Simulation summary

* a Si vacancy near the interface of SiO2 on the polar faces of 4H-SiC, 3.2 Å into the 4H-SiC from interface 1, the Si face, (0001), of 4H-SiC against SiO2: TASK (remark: one site in one model; a metastable level in HSE06; the defect moves or rebonds away from this site; the same calculation in HSE06 missed its lab check) thermodynamic charge-state transition energy (+1/0) measured from the valence band top of 4H-SiC 1.90 eV, thermodynamic charge-state transition energy (0/-1) measured from the valence band top of 4H-SiC 0.41 eV